How well do first-principles methods describe H4AlNF4 (I4/mcm)?

Lattice constant a
- calculated, PBE+D3(BJ): 5.11 Å
- measured: 5.078 Å

Lattice constant c
- calculated, PBE+D3(BJ): 12.77 Å
- measured: 12.715 Å